Formula, Space group, Functional, Density of states N(E) averaged over approximately E_F ± 0.4 eV [states/eV per atom]
TaSi₅C₆, P4̄m2, HLE17, 0.246
AgAlTe2, Pmn21, WC, 0.060